Compound & Symmetry & System & Method & Remark & Result & measured \\
\hline
ZnAl₂ & P3̄m1 & - & isotropic Eliashberg theory in PBEsol & - & isotropic Eliashberg Tc 1.5 K & - \\
LuZrTcZn & P4mm & - & r²SCAN+rVV10 & - & ρ_calc 9.47 g/cm3; signed distance to the hull of all other phases (positive above) 37 meV/atom; E_coh 5.08 eV per atom; DOS(EF) 0.68 per eV per atom & - \\
TlAg₄Te₃ & P4/mmm & - & DFT (PBEsol) & - & enthalpy of formation -0.1 eV per atom & - \\
BaYAgTe₃ & Cmcm & - & a calculation of effective masses (r²SCAN on HSE06+D3's structure, without spin-orbit coupling) & - & smallest principal effective mass of holes 0.22 m_0; largest principal effective mass of holes 0.65 m_0; VB1–VB2 splitting at the VBM 0.10 eV; smallest splitting between the lowest and next conduction bands near the conduction band minimum 0.21 eV; minimum splitting between the top two valence bands near the VBM 0.04 eV; larger of the average electron and hole effective masses in r2SCAN 0.61 m_0 & - \\
Zr₂TiN₄ & R3̄m & - & hybrid DFT (HSE06) & - & computed smallest valence-to-conduction band separation at the same k-point 0.69 eV & - \\
NbSbO4 & Pnna & - & r²SCAN with independent particles and HSE06's gap, at long wavelengths & - & Δn(ω→0) in the IPA 0.064; static refractive index in the independent-particle approximation 2.29 & NbSbO4 (stibiocolumbite, Pna21): refractive index 2.3977 (single crystal, at 589 nm, least principal value) \\
Mg₃Sb₂ & P3̄m1 & - & evGW0 from PBE & - & lowest direct quasiparticle bandgap at the evGW₀ level 1.84 eV & - \\
KLi2ThP2 & P-3m1 & - & DFT (r2SCAN) & - & volume per atom 27 Å^3/atom & - \\
Na₅Pt₂H₆Cl & I4̄m2 & - & DFT (PBEsol) & - & magnetic moment 0.0 μB per atom & - \\
Cs2Li2ZrTe4 & C2/m & - & DFT (PBEsol) & - & magnetic moment 0.0 μB per atom & - \\
SrRh₃Ga₂ & P6/mmm & - & DFT (r2SCAN) & - & ρ_calc 8.40 g/cm3; signed distance to the hull of all other phases (positive above) -32 meV/atom; E_coh 4.67 eV per atom; DOS(EF) 0.44 per eV per atom & - \\
Cs3K2ThP3 & C2/m & pair: Cs K & PET-MAD, in a cluster expansion on structures that the potential relaxed and DFT didn't & or higher & onset temperature of the fully disordered phase (ML-potential cluster expansion) 4000 K & - \\